{"compound": "InF3(01-12)", "system": "top In atom (originally bonded to 6 F) carrying 1 HCOO (the surface has 1 F fewer), 1.17 nm² cell", "method": "r2SCAN+rVV10", "q_Bader(In) [e]": 2.22, "total net charge on the ligands (Bader) [e]": -0.65, "Δz of the In atom (positive outward) [Å]": 0.05, "d_min(In–surface) [Å]": 2.06, "remaining back-bond count of the In atom to the surface": 5}
{"compound": "pristine bixbyite In2O3(111) surface", "system": "top In atom (originally bonded to 5 O) carrying 3 CF3COO (the surface has 3 H on its O atoms), lateral cell area of 1.78 nm²", "method": "r2SCAN+rVV10", "remark": "a state may be metastable", "q_Bader(In) [e]": 2.05, "total net charge on the ligands (Bader) [e]": -2.32, "Δz of the In atom (positive outward) [Å]": 1.02, "d_min(In–surface) [Å]": 2.12, "remaining back-bond count of the In atom to the surface": 3}